Q: What does MEAM (force field) give for Fe2CoNi (P4/mmm) (-0.5% biaxial strain in the (001) plane)?
A: The ΔE vs. the undeformed cell is 0.431 meV/atom and the avg. in-plane stress (+ = tension) is -1.221 GPa.

Task: estimate the rigid-ion Morse (force field) result for BaSrCa2Ti4O12 (I4/mmm, #139) ((001) plane strained biaxially by +1%).
Answer: ΔE vs. the undeformed cell 1.930 meV/atom and avg. in-plane stress (+ = tension) 2.548 GPa

Task: estimate the PET-MAD-S 1.6 (machine-learned potential) result for SnSi3O8 (Cmmm, #65) (uniaxial [100] strain of -1.2%).
Answer: ΔE vs. the undeformed cell 2.028 meV/atom and uniaxial tensile stress (negative in compression) -6.189 GPa

Task: estimate the PBE result for a 2D sheet of WSe2 (ε_biax = +1.2% in plane).
Answer: ΔE vs. the undeformed cell 3.864 meV/atom and mean normal membrane stress (tension positive) 1.666 N/m

Task: estimate the PET-OMat-S+D3(BJ) (machine-learned potential) result for Sc4InGaN6 (C2/m) (-3% biaxial strain in the (001) plane).
Answer: ΔE vs. the undeformed cell 25.68 meV/atom and avg. in-plane stress (+ = tension) -13.28 GPa

Q: What does PBEsol give for 2H-ScCuO2 ((10-10) plane strained biaxially by -1.2%)?
A: The ΔE vs. the undeformed cell is 3.926 meV/atom and the avg. in-plane stress (+ = tension) is -4.229 GPa.

Q: What does GFN1-xTB (tight binding) give for V2CN (P4/mmm, #123) (-2.4% biaxial strain in (110), no Poisson relaxation)?
A: The ΔE vs. the undeformed cell is 13.99 meV/atom and the avg. in-plane stress (+ = tension) is -12.99 GPa.

Q: What does r²SCAN+D3(BJ)-ATM give for WMoS2Se2 (P-6m2, #187) ((0001) plane strained biaxially by -1%)?
A: The ΔE vs. the undeformed cell is 3.274 meV/atom and the avg. in-plane stress (+ = tension) is -2.740 GPa.

Q: What does PBEsol give for LaFeNi4 (P-6m2, #187) (+2.4% biaxial strain in (11-20), no Poisson relaxation) (remark: doubtful)?
A: The ΔE vs. the undeformed cell is 15.97 meV/atom.

Task: estimate the MEAM (force field) result for PtCu5 (Cmmm, #65) (uniaxial [001] strain of +2%).
Answer: ΔE vs. the undeformed cell 1.127 meV/atom and uniaxial tensile stress (negative in compression) 1.508 GPa

Q: What does PBE give for cubic CsPbF3 (Pm-3m, #221) ((001) plane strained biaxially by +0.75%)?
A: The ΔE vs. the undeformed cell is 0.430 meV/atom and the avg. in-plane stress (+ = tension) is 0.653 GPa.

Task: estimate the PET-MAD-S 1.6 (machine-learned potential) result for TiN ((110) plane strained biaxially by +1%).
Answer: ΔE vs. the undeformed cell 2.933 meV/atom and avg. in-plane stress (+ = tension) 4.828 GPa

Q: What does PET-OMat-S (machine-learned potential) give for Ta2WMo3C6 (Cm, #8) (uniaxial [001] strain of +3%)?
A: The ΔE vs. the undeformed cell is 9.137 meV/atom and the uniaxial tensile stress (negative in compression) is 8.729 GPa.

Q: What does MACE-MPA-0 (machine-learned potential) give for AuAg2PdIn (R3m) (-3.6% biaxial strain in the (0001) plane)?
A: The ΔE vs. the undeformed cell is 16.45 meV/atom and the avg. in-plane stress (+ = tension) is -4.328 GPa.

Q: What does PET-OMat-S (machine-learned potential) give for La2YLuO6 (Pm, #6) ((100) plane strained biaxially by +1.6%)?
A: The ΔE vs. the undeformed cell is 4.887 meV/atom and the avg. in-plane stress (+ = tension) is 3.234 GPa.

Task: estimate the PBE+D3 result for luzonite-type InGa3As4 ((001) plane strained biaxially by -2.4%) (remark: doubtful: it includes the strain energy of another functional's geometry).
Answer: ΔE vs. the undeformed cell 15.71 meV/atom